Simulation summary

YCo₂Si₂ (I4/mmm) by r2SCAN meta-GGA → D(E) averaged from about 0.2 eV below to about 0.2 eV above E_F 0.474 states/eV per atom
Ta₈Co (I4/mmm), (001) biaxial strain, ε = -2% by DFT (PBEsol) → D(E) averaged from about 0.2 eV below to about 0.2 eV above E_F 0.801 states/eV per atom, E(ε) − E(0) 12.71 meV atom⁻¹, average of the two in-plane principal stresses (tension taken as positive) -6.372 GPa
TaW₄ (I4/m) by r2SCAN+D3(BJ)-ATM+SOC → D(E) averaged from about 0.2 eV below to about 0.2 eV above E_F 0.341 states/eV per atom
Ge₂Sn₃C₃ (Pm), uniaxial strain ε = +1.5% along [100] by HSE06 hybrid DFT → D(E) averaged from about 0.2 eV below to about 0.2 eV above E_F 0.024 states/eV per atom
Ru₃Co₂ (I4/mmm), uniaxial strain ε = +1.2% along [001] by HSE06 hybrid DFT → D(E) averaged from about 0.2 eV below to about 0.2 eV above E_F 0.604 states/eV per atom, spin polarization around the Fermi energy -9.42 %, maximum site-projected spin moment 2.145 Bohr magnetons
WMoSi₃C₅ (R3m), under biaxial strain of -4.5% in the (0001) plane, other dimensions fixed by DFT (PBEsol) → D(E) averaged from about 0.2 eV below to about 0.2 eV above E_F 0.412 states/eV per atom, E(ε) − E(0) 86.68 meV atom⁻¹, average of the two in-plane principal stresses (tension taken as positive) -29.39 GPa
RhTi₄Al₅ (P4/mmm) by DFT (PBEsol) → D(E) averaged from about 0.2 eV below to about 0.2 eV above E_F 0.812 states/eV per atom, Hill-averaged shear modulus G_H 75.41 GPa, polycrystalline Young's modulus (Hill) 189.6 GPa, c11 233.1 GPa, c12 61.37 GPa, c13 103.9 GPa
Nb₃Si₂ (P4/mbm), (110) biaxial strain, ε = -2% by DFT-LDA → D(E) averaged from about 0.2 eV below to about 0.2 eV above E_F 0.707 states/eV per atom
Zr4TiAl3 (Fmmm) by LAK → D(E) averaged from about 0.2 eV below to about 0.2 eV above E_F 0.506 states/eV per atom, spin polarization around the Fermi energy -17.98 %, maximum site-projected spin moment 1.348 Bohr magnetons
Zr₃Ni₃Al₂Ga (Amm2), fixed Zr₃Pt₃Al₂Ga cell by DFT (PBEsol) → D(E) averaged from about 0.2 eV below to about 0.2 eV above E_F 0.546 states/eV per atom
Sc₆AlSn (P4/mmm), [001]–[100] shear strain: +1.5% by r2SCAN-L → D(E) averaged from about 0.2 eV below to about 0.2 eV above E_F 1.775 states/eV per atom, E(ε) − E(0) 0.823 meV atom⁻¹, tangential stress 0.778 GPa
Ti₃TaTl₂C₂ (P3m1), at 4.5 GPa by r2SCAN meta-GGA → D(E) averaged from about 0.2 eV below to about 0.2 eV above E_F 0.346 states/eV per atom
bct tin (I4/mmm) by DFT (PBEsol) → D(E) averaged from about 0.2 eV below to about 0.2 eV above E_F 0.533 states/eV per atom, Fermi velocity averaged over the Fermi surface 15.29 10⁵ m/s, Hill-averaged shear modulus G_H 13.26 GPa, polycrystalline Young's modulus (Hill) 36.89 GPa, c11 62.75 GPa, c12 49.36 GPa; vs observed: Sn (tetragonal (white tin), I41/amd): Young's modulus 53 GPa; Sn (tetragonal, I41/amd): shear modulus 18.4 GPa
Mn₂FeCoN₄ (I-4) by DFT (PBEsol) → D(E) averaged from about 0.2 eV below to about 0.2 eV above E_F 0.879 states/eV per atom
Sc3BiN (Pm-3m), on the lattice of Sc3InN by LDA+SOC → D(E) averaged from about 0.2 eV below to about 0.2 eV above E_F 0.825 states/eV per atom
TaVMoGa₄ (I-4m2) by r2SCAN+SOC (remark: doubtful: the average over energy may be far from the value at the Fermi level itself, and can even change the other way) → D(E) averaged from about 0.2 eV below to about 0.2 eV above E_F 0.634 states/eV per atom
Co₂Ag₂GaSb (P-6m2) by MS1 → D(E) averaged from about 0.2 eV below to about 0.2 eV above E_F 0.658 states/eV per atom
CaLa₂Zn₆ (P6/mmm) by SG4 → D(E) averaged from about 0.2 eV below to about 0.2 eV above E_F 0.740 states/eV per atom
L12 MnPt₃ by BLYP → D(E) averaged from about 0.2 eV below to about 0.2 eV above E_F 0.885 states/eV per atom, Fermi velocity averaged over the Fermi surface 3.725 10⁵ m/s, spin polarization around the Fermi energy 10.80 %, Hill-averaged shear modulus G_H 57.11 GPa, polycrystalline Young's modulus (Hill) 153.9 GPa, c11 221.9 GPa
VBiO₃ (Pm-3m) by AM05 (remark: not the ground state) → D(E) averaged from about 0.2 eV below to about 0.2 eV above E_F 0.558 states/eV per atom, maximum site-projected spin moment 0.002 Bohr magnetons
ZrAl₆ (Fm-3m) by DFT-LDA (remark: doubtful) → D(E) averaged from about 0.2 eV below to about 0.2 eV above E_F 0.468 states/eV per atom
Mo2Se (P-3m1), on the lattice of Bi2Se by HSE06 hybrid DFT → D(E) averaged from about 0.2 eV below to about 0.2 eV above E_F 0.657 states/eV per atom
Pt₂In (P6₃/mmc), fixed Ni₂In cell by r2SCAN meta-GGA → D(E) averaged from about 0.2 eV below to about 0.2 eV above E_F 0.234 states/eV per atom
MnCoCd₂ (P4/mmm) by r2SCAN meta-GGA → D(E) averaged from about 0.2 eV below to about 0.2 eV above E_F 0.345 states/eV per atom, Fermi velocity averaged over the Fermi surface 7.255 10⁵ m/s, spin polarization around the Fermi energy -14.68 %, maximum site-projected spin moment 4.087 Bohr magnetons, μ_orb of the most magnetic element 0.000 Bohr magnetons
B₂Al₂NP₃ (P3m1), uniaxial strain ε = -1% along [11-20] by r2SCAN+D3(BJ) → D(E) averaged from about 0.2 eV below to about 0.2 eV above E_F 0.057 states/eV per atom
LuZrN₂ (P4/mmm) by rMS-RPBEl → D(E) averaged from about 0.2 eV below to about 0.2 eV above E_F 0.217 states/eV per atom, Fermi velocity averaged over the Fermi surface 9.199 10⁵ m/s
Ta4IrCu3 (Pmmm), +1.5% uniaxial strain along [010] by optB86b-vdW → D(E) averaged from about 0.2 eV below to about 0.2 eV above E_F 0.747 states/eV per atom
RuAl5 (P-3m1) by r2SCAN meta-GGA → D(E) averaged from about 0.2 eV below to about 0.2 eV above E_F 0.414 states/eV per atom, Hill-averaged shear modulus G_H 65.51 GPa, polycrystalline Young's modulus (Hill) 164.8 GPa, c11 210.9 GPa, c12 57.29 GPa, c13 68.71 GPa
Y2FeMoCSi2 (Cm) by MN15-L → D(E) averaged from about 0.2 eV below to about 0.2 eV above E_F 0.597 states/eV per atom
MgNiN (P4/mmm) by DFT-LDA (remark: doubtful: the average over energy may be far from the value at the Fermi level itself, and can even change the other way) → D(E) averaged from about 0.2 eV below to about 0.2 eV above E_F 0.648 states/eV per atom
RhCo₆ (C2/m), (001) biaxial strain, ε = +0.5% by r2SCAN meta-GGA → D(E) averaged from about 0.2 eV below to about 0.2 eV above E_F 0.766 states/eV per atom, spin polarization around the Fermi energy -60.25 %, maximum site-projected spin moment 1.956 Bohr magnetons, E(ε) − E(0) 0.609 meV atom⁻¹, average of the two in-plane principal stresses (tension taken as positive) 1.965 GPa
Au₅Al₃ (Cmmm) by vdW-DF-C09 → D(E) averaged from about 0.2 eV below to about 0.2 eV above E_F 0.260 states/eV per atom